First-principles data

formula & space group & case & method & result \\
\hline
Fe4Co5 & I4/mmm & - & r2SCAN & lowest antisite pair formation energy 0.10 eV \\
rhombohedral zinc indium gallium oxide (ZnInGaO₄) & R3m & Ca replacing In & the study of a defect (r2SCAN, along one configuration coordinate) & full width at half height of the defect luminescence band at room temperature 0.55 eV; Huang-Rhys factor of the defect 14.0 \\
monoclinic lithium copper niobium oxide (Li₂₃CuNb₈O₃₂) & Cm & gap: HSE06, wavelength: 589, thickness: 500 & r2SCAN with independent particles and HSE06's gap & polarization anisotropy of the absorption onset 0.15 eV; α(589 nm) 0.00 per μm; photovoltaic efficiency limit for an absorber thickness of 500 nm 1.6 %; ε_∞ (IPA) 3.89; V_d 30.4 \\
tetragonal AgIn₂PSe₂ & I4̄m2 & - & r2SCAN+rVV10 & elongation of the Wulff shape 1; flatness of the equilibrium crystal shape 1.88; Wulff area fraction of the main facet family 36 %; area-weighted mean surface energy from the Wulff construction 0.51 J/m²; energy of formation for a particle 5 nanometres in size -0.323 eV atom⁻¹; sphericity of the Wulff shape 0.86 \\